Calculated properties

[HSE06 ΔSCF on r2SCAN+rVV10 geometries] α-cristobalite SiO2(101) with 4.9 single silanols per nm², C atom (in C4H12NO3Si; bonded to 3 H and O) of the adsorbed product of the step O-SiMe2(NMe2)* + O3 → O-SiMe(NMe2)(OOOMe)* (earlier: SiMe2(NMe2)2 binds at O-H and loses NMe2 as HNMe2), coverage 0.61 per nm² (remark: not checked against measurements; the product may have lower forms): core-level C 1s binding-energy shift (relative to C bonded to 3 H and Si in gaseous SiMe2(NMe2)2) = 2.04 eV
[HSE06 ΔSCF on r2SCAN+rVV10 geometries] hydroxylated α-Al2O3(0001) slab carrying 15.3 bridging OH groups per square nanometer of surface, C atom (in a molecule with no bond to the surface; bonded to 3 H and C; one of 6 alike) of intact adsorbed SiH2(NHtBu)2, surface concentration Γ = 0.73 nm⁻² (remark: not checked against measurements): core-level C 1s binding-energy shift (relative to C bonded to 3 H and C in gaseous SiH2(NHtBu)2) = -0.73 eV
[PBEsol ΔSCF on r2SCAN+rVV10 geometries] hydroxylated (-111) surface of monoclinic HfO2 with 2.3 terminal and 2.3 bridging OH groups per nm², C atom (in C5H9O2; bonded to 3 H and C; one of 3 alike) of reacted tBuCOOH (split into C5H9O2 (on Hf) and H (on O)), surface concentration Γ = 0.76 nm⁻² (remark: not checked against measurements; other products may be lower): core-level C 1s binding-energy shift (relative to C bonded to 3 H and C in gaseous tBuCOOH, a mean over 3 such atoms) = -0.65 eV
[PBEsol ΔSCF on r2SCAN+rVV10 geometries] bare β-Si3N4(0001), C atom (in C6H14NSi; bonded to H, N and 2 C; one of 2 alike) of reacted SiH3(NiPr2) (split into C6H14NSi (on N and Si), H (on Si) and 2 × H (on N)), coverage 0.67 per nm² (remark: not checked against measurements; the surface is metastable, as it has a lower form; other products may be lower): core-level C 1s binding-energy shift (relative to C bonded to H, N and 2 C in gaseous SiH3(NiPr2)) = -0.26 eV
[PBEsol ΔSCF on r2SCAN+rVV10 geometries] Ru(0001) surface with a 1/4 ML p(2×2) oxygen adlayer in hcp hollow sites, C atom (bonded to 3 C and Ru; one of 3 alike) of intact adsorbed (2,4-dimethylpentadienyl)(ethylcyclopentadienyl)ruthenium, surface concentration Γ = 0.99 nm⁻² (remark: not checked against measurements): core-level C 1s binding-energy shift (relative to C bonded to 3 C and Ru in gaseous Ru(EtCp)(dmpd), a mean over 3 such atoms, after adding the adsorbate-free surface's work function) = 0.34 eV